Computed values

According to r2SCAN+U, monoclinic F6MoRbTl2 (No. 14) has a site-resolved magnetic moment (Mo) of 1.76 μB.
At the r2SCAN level, tetragonal Cu4Ti3Zn (No. 123) shows a site-resolved magnetic moment (Cu) of 0.06 μB.
At the r2SCAN+U level, Ba2Mn(HPO4)2(H2PO4)2 (P21/c) shows a site-resolved magnetic moment (Mn) of 4.29 μB.
At the r2SCAN level, Sc5ZrCo6 (Cmmm) shows a site-resolved magnetic moment (Zr) of -0.37 μB.
According to r2SCAN, Ba4AuGa (C2/c) has a site-resolved magnetic moment (Au) of -0.05 μB and a site-resolved magnetic moment (Ga) of 0.04 μB.
At the r2SCAN level, cubic NbSnV4 (No. 216) shows a site-resolved magnetic moment (Nb) of 0.09 μB and a site-resolved magnetic moment (V) of 0.18 μB.
At the r2SCAN level, hexagonal Ge2NiY6 (No. 189) shows a site-resolved magnetic moment (Ni) of 0.16 μB and a site-resolved magnetic moment (Ge) of -0.07 μB.
At the r2SCAN level, hexagonal Mg7Zr (No. 187) shows a site-resolved magnetic moment (Zr) of 0.54 μB.